Calculated properties

monoclinic SiC [Cm]
functional: PW91
remark: doubtful: it includes the strain energy of another functional's geometry
ΔHf: 0.45 eV atom⁻¹
experiment: SiC (cubic, beta, F-43m): formation enthalpy = -65.3 kJ/mol, or -0.338 eV/atom (298.15 K)